Computed values

Ca5MgNi4 (C2/m) was studied in DFT-r2SCAN, where its electric field gradient Vzz at Mg equals -2.22 ×10²¹ V/m², its quadrupole asymmetry parameter for magnesium equals 0.93, its Mg quadrupolar coupling constant CQ (absolute value) equals 10.7 MHz and its highest Mg NQR frequency equals 2.86 MHz.
Mg₂Au₄ZnIn (R3̄m, no. 166) was studied in DFT-r2SCAN, where its electric field gradient Vzz at Mg equals 0.29 ×10²¹ V/m², its quadrupole asymmetry parameter for magnesium equals 0.00, its Mg quadrupolar coupling constant CQ (absolute value) equals 1.42 MHz, its highest Mg NQR frequency equals 0.425 MHz, its electric field gradient Vzz at Zn equals -1.06 ×10²¹ V/m² and its quadrupole asymmetry parameter for zinc equals 0.00.
potassium lanthanum sulfide (R3̄m, no. 166) was studied in r²SCAN+rVV10, where its electric field gradient Vzz at K equals -1.06 ×10²¹ V/m², its quadrupole asymmetry parameter for potassium equals 0.00, its K quadrupolar coupling constant CQ (absolute value) equals 1.54 MHz, its highest K NQR frequency equals 0.772 MHz, its electric field gradient Vzz at La equals 5.76 ×10²¹ V/m² and its quadrupole asymmetry parameter for lanthanum equals 0.00.
Within r²SCAN+rVV10, Sr4AsI5 (C2/m) is found to have an electric field gradient Vzz at As of 0.76 ×10²¹ V/m², a quadrupole asymmetry parameter for arsenic of 0.90, an As quadrupolar coupling constant CQ (absolute value) of 5.74 MHz and a highest As NQR frequency of 3.23 MHz.
Within DFT-r2SCAN, Y₃IrIn₃Ge₂ (P6̄2m, no. 189) is found to have an electric field gradient Vzz at Y of 2.80 ×10²¹ V/m², a quadrupole asymmetry parameter for yttrium of 0.87, an electric field gradient Vzz at In of -16.6 ×10²¹ V/m², a quadrupole asymmetry parameter for indium of 0.35, an In quadrupolar coupling constant CQ (absolute value) of 310 MHz and a highest In NQR frequency of 51.2 MHz.
ScPdIn₅ (P4/mmm, no. 123) was studied in DFT-r2SCAN, where its electric field gradient Vzz at Sc equals -0.80 ×10²¹ V/m², its quadrupole asymmetry parameter for scandium equals 0.00, its Sc quadrupolar coupling constant CQ (absolute value) equals 4.27 MHz and its highest Sc NQR frequency equals 0.914 MHz.
Within DFT-r2SCAN, ScTi₂Mn₉ (R3̄m, no. 166) is found to have an electric field gradient Vzz at Sc of 0.13 ×10²¹ V/m², a quadrupole asymmetry parameter for scandium of 0.00, a Sc quadrupolar coupling constant CQ (absolute value) of 0.699 MHz, a highest Sc NQR frequency of 0.150 MHz, an electric field gradient Vzz at Ti of -1.88 ×10²¹ V/m² and a quadrupole asymmetry parameter for titanium of 0.00.
Within DFT-r2SCAN, ScTiSbO₆ (P3̄1c, no. 163) is found to have an electric field gradient Vzz at Sc of 0.05 ×10²¹ V/m², a quadrupole asymmetry parameter for scandium of 0.00, a Sc quadrupolar coupling constant CQ (absolute value) of 0.266 MHz, a highest Sc NQR frequency of 0.057 MHz, an electric field gradient Vzz at Ti of 1.99 ×10²¹ V/m² and a quadrupole asymmetry parameter for titanium of 0.00.
Within DFT-r2SCAN, CaLa₆Rh₄ (P1, no. 1) is found to have an electric field gradient Vzz at Ca of -3.25 ×10²¹ V/m², a quadrupole asymmetry parameter for calcium of 0.61, a Ca quadrupolar coupling constant CQ (absolute value) of 3.21 MHz and a highest Ca NQR frequency of 0.661 MHz.
Sr2LuTaO6 (P21/c) was studied in DFT-r2SCAN, where its electric field gradient Vzz at Sr equals -4.48 ×10²¹ V/m², its quadrupole asymmetry parameter for strontium equals 0.44, its Sr quadrupolar coupling constant CQ (absolute value) equals 33.0 MHz, its highest Sr NQR frequency equals 5.42 MHz, its electric field gradient Vzz at Lu equals 2.59 ×10²¹ V/m² and its quadrupole asymmetry parameter for lutetium equals 0.15.
Ti₆Rh₅Ga (Immm, no. 71) was studied in DFT-r2SCAN, where its electric field gradient Vzz at Ga equals -2.90 ×10²¹ V/m², its quadrupole asymmetry parameter for gallium equals 0.08, its Ga quadrupolar coupling constant CQ (absolute value) equals 12.0 MHz and its highest Ga NQR frequency equals 6.01 MHz.
Ti4BBi2 (I4/mcm) was studied in DFT-r2SCAN, where its electric field gradient Vzz at Ti equals -1.55 ×10²¹ V/m², its quadrupole asymmetry parameter for titanium equals 0.68, its Ti quadrupolar coupling constant CQ (absolute value) equals 9.24 MHz, its highest Ti NQR frequency equals 1.88 MHz, its electric field gradient Vzz at B equals 1.17 ×10²¹ V/m² and its quadrupole asymmetry parameter for boron equals 0.00.
Within r²SCAN+U, strontium cobalt tungstate (C2/m, no. 12) is found to have an electric field gradient Vzz at Sr of -2.68 ×10²¹ V/m², a quadrupole asymmetry parameter for strontium of 0.59, a Sr quadrupolar coupling constant CQ (absolute value) of 19.7 MHz, a highest Sr NQR frequency of 3.19 MHz, an electric field gradient Vzz at Co of 10.4 ×10²¹ V/m² and a quadrupole asymmetry parameter for cobalt of 0.04.
Within DFT-r2SCAN, potassium fluorogermanate (P6₃mc, no. 186) is found to have an electric field gradient Vzz at Ge of 0.48 ×10²¹ V/m², a quadrupole asymmetry parameter for germanium of 0.00, a Ge quadrupolar coupling constant CQ (absolute value) of 2.28 MHz and a highest Ge NQR frequency of 0.381 MHz.
Within r²SCAN+U, Ba₂Mn₂PO₃F₇ (P2₁/c, no. 14) is found to have an electric field gradient Vzz at P of 7.86 ×10²¹ V/m² and a quadrupole asymmetry parameter for phosphorus of 0.24.
Sb₄SiTe₇ (P3̄m1, no. 164) was studied in r²SCAN+rVV10, where its electric field gradient Vzz at Si equals 0.186 ×10²¹ V/m² and its quadrupole asymmetry parameter for silicon equals 0.00.
MgCuZn4 (Pmma) was studied in DFT-r2SCAN, where its electric field gradient Vzz at Mg equals 0.55 ×10²¹ V/m², its quadrupole asymmetry parameter for magnesium equals 0.81, its Mg quadrupolar coupling constant CQ (absolute value) equals 2.64 MHz, its highest Mg NQR frequency equals 0.721 MHz, its electric field gradient Vzz at Cu equals -1.34 ×10²¹ V/m² and its quadrupole asymmetry parameter for copper equals 0.56.
Within r²SCAN+rVV10, K₂ThSnTe₄ (P2/m, no. 10) is found to have an electric field gradient Vzz at Th of -13.3 ×10²¹ V/m², a quadrupole asymmetry parameter for thorium of 0.58, a Th quadrupolar coupling constant CQ (absolute value) of 1001 MHz, a highest Th NQR frequency of 284 MHz, an electric field gradient Vzz at Sn of 3.43 ×10²¹ V/m² and a quadrupole asymmetry parameter for tin of 0.01.
Within r²SCAN+U, SrCa₂CuF₈ (P1̄, no. 2) is found to have an electric field gradient Vzz at Sr of 3.88 ×10²¹ V/m², a quadrupole asymmetry parameter for strontium of 0.90, a Sr quadrupolar coupling constant CQ (absolute value) of 28.6 MHz, a highest Sr NQR frequency of 4.44 MHz, an electric field gradient Vzz at Ca of -1.53 ×10²¹ V/m² and a quadrupole asymmetry parameter for calcium of 0.58.
HfVZn4 (F-43m) was studied in DFT-r2SCAN, where its electric field gradient Vzz at Hf equals 0.00 ×10²¹ V/m², its electric field gradient Vzz at V equals 0.00 ×10²¹ V/m², its electric field gradient Vzz at Zn equals 1.12 ×10²¹ V/m², its quadrupole asymmetry parameter for zinc equals 0.00, its Zn quadrupolar coupling constant CQ (absolute value) equals 3.31 MHz and its highest Zn NQR frequency equals 0.994 MHz.
SrFeRuGe₂ (I4̄m2, no. 119) was studied in DFT-r2SCAN, where its electric field gradient Vzz at Ru equals -0.81 ×10²¹ V/m², its quadrupole asymmetry parameter for ruthenium equals 0.00, its Ru quadrupolar coupling constant CQ (absolute value) equals 9.03 MHz, its highest Ru NQR frequency equals 2.71 MHz, its electric field gradient Vzz at Ge equals 7.35 ×10²¹ V/m² and its quadrupole asymmetry parameter for germanium equals 0.33.
Within DFT-r2SCAN, Ag₇In₂Ga₂ (C2/m, no. 12) is found to have an electric field gradient Vzz at In of -12.1 ×10²¹ V/m², a quadrupole asymmetry parameter for indium of 0.09, an In quadrupolar coupling constant CQ (absolute value) of 226 MHz, a highest In NQR frequency of 37.7 MHz, an electric field gradient Vzz at Ga of -12.4 ×10²¹ V/m² and a quadrupole asymmetry parameter for gallium of 0.14.
Na₂AgAlAs₂ (Ibam, no. 72) was studied in DFT-r2SCAN, where its electric field gradient Vzz at Al equals -0.69 ×10²¹ V/m², its quadrupole asymmetry parameter for aluminum equals 0.75, its Al quadrupolar coupling constant CQ (absolute value) equals 2.44 MHz, its highest Al NQR frequency equals 0.672 MHz, its electric field gradient Vzz at As equals -2.93 ×10²¹ V/m² and its quadrupole asymmetry parameter for arsenic equals 0.22.
Within DFT-r2SCAN, Ba₃Mg₄Zn₄ (I4̄3m, no. 217) is found to have an electric field gradient Vzz at Ba of -6.30 ×10²¹ V/m², a quadrupole asymmetry parameter for barium of 0.00, a Ba quadrupolar coupling constant CQ (absolute value) of 35.9 MHz, a highest Ba NQR frequency of 18.0 MHz, an electric field gradient Vzz at Mg of -0.45 ×10²¹ V/m² and a quadrupole asymmetry parameter for magnesium of 0.00.
NbFeP2 (Pnma) was studied in DFT-r2SCAN, where its electric field gradient Vzz at Nb equals 2.61 ×10²¹ V/m², its quadrupole asymmetry parameter for niobium equals 0.32, its Nb quadrupolar coupling constant CQ (absolute value) equals 20.2 MHz, its highest Nb NQR frequency equals 3.34 MHz, its electric field gradient Vzz at Fe equals -5.46 ×10²¹ V/m² and its quadrupole asymmetry parameter for iron equals 0.11.
Within DFT-r2SCAN, Pt₅GaSn (P4/mmm, no. 123) is found to have an electric field gradient Vzz at Ga of -0.38 ×10²¹ V/m², a quadrupole asymmetry parameter for gallium of 0.00, a Ga quadrupolar coupling constant CQ (absolute value) of 1.58 MHz, a highest Ga NQR frequency of 0.789 MHz, an electric field gradient Vzz at Sn of -1.17 ×10²¹ V/m² and a quadrupole asymmetry parameter for tin of 0.00.
Within DFT-r2SCAN, LaIrAuAl₅ (Imm2, no. 44) is found to have an electric field gradient Vzz at La of 15.9 ×10²¹ V/m², a quadrupole asymmetry parameter for lanthanum of 0.12, a La quadrupolar coupling constant CQ (absolute value) of 79.2 MHz and a highest La NQR frequency of 16.9 MHz.
C₁₀H₁₄Cl₂MnN₂O₂ (P1̄, no. 2) was studied in r²SCAN+rVV10, where its electric field gradient Vzz at N equals -7.34 ×10²¹ V/m², its quadrupole asymmetry parameter for nitrogen equals 0.19, its N quadrupolar coupling constant CQ (absolute value) equals 3.63 MHz, its highest N NQR frequency equals 2.89 MHz, its electric field gradient Vzz at Mn equals -4.83 ×10²¹ V/m² and its quadrupole asymmetry parameter for manganese equals 0.59.
AgAuI₆ (P1̄, no. 2) was studied in r²SCAN+rVV10, where its electric field gradient Vzz at Ag equals -5.40 ×10²¹ V/m² and its quadrupole asymmetry parameter for silver equals 0.34.
Within r²SCAN+U, 2H-AgNiO2 (P63/mmc) is found to have an electric field gradient Vzz at O of 1.82 ×10²¹ V/m², a quadrupole asymmetry parameter for oxygen of 0.00, an O quadrupolar coupling constant CQ (absolute value) of 1.13 MHz and a highest O NQR frequency of 0.339 MHz.
Within DFT-r2SCAN, AgMnSe2 (P-3m1) is found to have an electric field gradient Vzz at Se of -3.81 ×10²¹ V/m² and a quadrupole asymmetry parameter for selenium of 0.00.
Within DFT-r2SCAN, ScMgHf₂N (P4/mmm, no. 123) is found to have an electric field gradient Vzz at N of 0.87 ×10²¹ V/m², a quadrupole asymmetry parameter for nitrogen of 0.00, a N quadrupolar coupling constant CQ (absolute value) of 0.431 MHz and a highest N NQR frequency of 0.323 MHz.